Computed values

When Mn substituting for Ru at the Σ3 (111)[1-10] symmetric tilt grain boundary in CsCl-type RuAl (1.62 solute atoms per nm²) is calculated with r²SCAN (remark: not checked against measurements), the segregation energy from the same sort of site in bulk RuAl (negative if bound) at the most stable site is -0.05 eV.